We ran r²SCAN on HSE06 geometries on Al on La's site next to interstitial H in hexagonal La2O3 (P-3m1) (charge 0, spin 1/2, about C1 symmetry, nucleus: La with 7 O at 2.33 to 2.92 Å, 3.74 Å from the atom with the most spin) (remark: this charge is never the stable one; the cell is far too small for this state; the isotropic part lacks core polarization) and found that its ¹³⁹La isotropic hyperfine coupling constant is 52.7 MHz and its anisotropic ¹³⁹La hyperfine coupling constant b (A∥ = a + 2b) is 5.07 MHz.